{"formula": "Ni_Si substitution at the Σ11 (113)[11̄0] STGB in CaF2-type CoSi₂", "case": "1.07 solute atoms per nm²", "xc": "DFT-r2SCAN", "remark": "not checked against measurements", "segregation energy relative to the equivalent site in bulk CoSi₂ (negative if bound), most stable site [eV]": -1.45}